Formula, System, Method, Remark, Result
clean (111) surface of Pt, "reaction Hf(NMe2)4 → Hf(NMe2)3* + NMe2* (dissociative adsorption), 1.07 nm² surface cell", r²SCAN+rVV10, crowded by its periodic images; its electronic state is in doubt; the saddle covers only a later part of the step, TS bond length of the Hf–N bond that is cleaved 3.07 angstrom; lower limit of the transition-state imaginary frequency 29 cm⁻¹
"Ru(0001)-(2×2)-O (0.25 ML, hcp sites)", "reaction Hf(NEtMe)4 → Hf(NEtMe)3* + NEtMe* (Hf(NEtMe)4 = tetrakis(ethylmethylamido)hafnium), 1.01 nm² supercell", r²SCAN+rVV10, crowded by its periodic images, dTS(Hf–N) of the bond cleaved in the reaction 3.03 angstrom; TS imaginary frequency (lower bound) 69 cm⁻¹
bare NiAl(110), "reaction Hf(NMe2)4 → Hf(NMe2)3* + NMe2* (Hf(NMe2)4 = tetrakis(dimethylamido)hafnium), 0.92 nm² cell", r²SCAN+rVV10, crowded by its periodic images; the saddle may be that of another motion, dTS(Hf–N) of the bond cleaved in the reaction 3.55 angstrom; TS imaginary frequency (lower bound) 87 cm⁻¹
α-cristobalite SiO2(101) with 4.9 single silanols per nm², "reaction O-HfI3* + NH3 → O-HfI2(NH2)* + HI (co-reactant's ligand exchange; following O-H* + HfI4 → O-HfI3* + HI; the grafted Hf is bonded to one O and one OH of the surface), 1.63 nm² cell", r²SCAN+rVV10, -, transition-state interatomic distance of the Hf–N bond made in the reaction 2.11 angstrom; transition-state interatomic distance of the H–O bond made in the reaction 1.10 angstrom; transition-state interatomic distance of the H–I bond made in the reaction 1.73 angstrom; TS bond length of the N–H bond that is cleaved 1.44 angstrom; TS bond length of the O–H bond that is cleaved 1.54 angstrom; TS bond length of the Hf–I bond that is cleaved 4.21 angstrom